At the PBE0@PBE level, MgZnIn4O8 in F-43m, #216 shows a calculated Eg^dir of 3.659 eV. According to MACE-MPA-0 (machine-learned potential), GdGa2AlO6 in R3, #146 (+1.5% axial strain in the [0001] direction) has a cell volume per atom of 10.8 Å³ per atom.